When the TmTaB4(010) surface (Pbam) is calculated with r2SCAN, the work function is 4.5 eV.